Computed values

SevenNet-0 (machine-learned potential) run on hexagonal LiIS3 in P63 finished: lowest optical phonon at the zone centre (negative if imaginary) = -215.3 cm⁻¹
r²SCAN+D4 run on hexagonal Be in P63/mmc, 3 GPa finished: density of states within about 0.2 eV of the Fermi level = 0.055 states/eV per atom
optB86b-vdW run on rhombohedral Zn-Ga compound Zn3Ga2 in R-3m, at the lattice parameters of Li3Ga2 finished: density of states within about 0.2 eV of the Fermi level = 0.305 states/eV per atom
PBEsol run on trigonal scandium indium aluminum nitride ScInAlN3 in P3m1 finished: volume = 11 Å³ per atom